| compound | space group | case | functional | remark | result |
|---|---|---|---|---|---|
| Rb₃NaLiI₅ | Imm2 | - | PET-OMat-S (machine-learned potential) | - | maximum zone-centre vibrational frequency of the computational cell 265.6 cm^-1; energy relative to the composition-weighted average of Rb₃Li₂I₅ and Rb₃Na₂I₅ in their Immm forms 5.621 meV/atom |
| SrCdAg₅ | I4̄m2 | - | LDA | - | mean atomic volume 19.5 Å^3/atom |
| CaCu₂Ga₃ | P6/mmm | - | vdW-DF2 | - | formation energy from the elements -0.19 eV per atom |
| Ga₃SbN₃As | P3m1 | - | PBEsol | - | minimum optical phonon frequency ω_min at the Γ point (imaginary modes negative) 44.25 cm^-1 |
| Hf₅InN₄ | Pm | - | rVV10 | - | avg. distance from In to its 3 NNs 2.749 Å; avg. distance from Hf to its 3 NNs 2.274 Å |
| Cs2CdZnF6 | Fm-3m | - | HSE06 | - | ρ 5.560 g/cc; mean distance to the closest neighbouring atom 2.308 Å; a-axis lattice constant 8.734 Å; avg. distance from Cs to its 12 NNs 3.089 Å |
| titanium orthosilicate | F4̄3m | - | mBEEF | doubtful | hole conductivity effective mass (directional harmonic mean) 1.706 m_e |
| ordered Cs₂S₀.₅Se₀.₅ | R3̄m | - | HLE17 | doubtful | hole conductivity effective mass (directional harmonic mean) 3.154 m_e |
| Cu₂Ni₂AgAuIn₄ | Cm | - | PBEsol | - | avg. distance from Ag to its 11 NNs 2.822 Å; avg. distance from Au to its 11 NNs 2.823 Å |
| B₄N₃As | P3m1 | (0001)-plane biaxial strain: +2.4% | v2-sregTM | - | theoretical band gap E_g 0.00 eV |
| TaP₄ | C2/c | - | r2SCAN | - | mean atomic volume 17.3 Å^3/atom |
| Ta2WMo3 | P4/mmm | - | PBEsol | - | minimum optical phonon frequency ω_min at the Γ point (imaginary modes negative) 84.54 cm^-1; phonon-induced electrical resistivity parallel to the basal plane at 300 K 4.150 uOhm cm; phonon-induced electrical resistivity in the c direction at 300 K 4.779 uOhm cm; λ_ep 0.222; mean free path l_e of conduction electrons at 300 K 20.28 nm |